Computed values

Crystal & System & Theory & Remark & Result \\
\hline
F on O's site in amorphous In-Ga oxide (In:Ga = 1:5) & at an O site originally bonded to Ga at 1.84 Å, Ga at 1.87 Å, In at 2.09 Å & HSE06 (relaxed in HSE06) & a learned potential made the glass; not checked against measurements; one site in one model; one of its charges may have a lower form; includes a lasting rearrangement of the glass & transition level below conduction band (+1/-1) -0.54 eV \\
self-trapped holes (a peroxide at charge +2) in amorphous Ga-Zn oxide (Ga:Zn = 1:1) & on atoms no more than a few Å from an O site at the VB top that originally had one Ga–O bond of 1.85 Å and Zn–O bonds of 1.92 and 2.04 Å & DD-PBE0 & a learned potential made the glass; not checked against measurements, and a related check on crystals missed; a single hole may be bound too weakly; one site in one model; a lower form of another sort isn't counted & transition level below conduction band (+2/+1) 1.70 eV; transition level below conduction band (+1/0) 3.48 eV; transition level above valence band (+2/+1) 2.71 eV; transition level above valence band (+1/0) 0.93 eV \\
H_i in a-In-Ga-Mg-O (In:Ga:Mg = 1:1:1) & S4 (154-atom structural model) & HSE06 & a learned potential made the glass; not checked against measurements; the RPA puts such levels lower in energy & transition level below conduction band (+1/-1, between each charge's most stable site, counting only the hydride at -1) -0.60 eV; transition level below conduction band (+1/-1, between each charge's most stable site) -0.25 eV \\
O_i in a-In-Ga-Zn-O (In:Ga:Zn = 4:1:1) & site hosting a peroxide anion at net defect charge 0, cation–O distances 2.01 Å (Zn), 2.21 and 2.65 Å (both In) for one atom, 2.20 and 2.26 Å (both In) for the other & DD-PBE0 & a learned potential made the glass; not checked against measurements, and a related check on crystals missed; a single hole may be bound too weakly; one site in one model; includes a lasting rearrangement of the glass & transition level below conduction band (0/-1) 0.21 eV; transition level below conduction band (-1/-2) 1.28 eV \\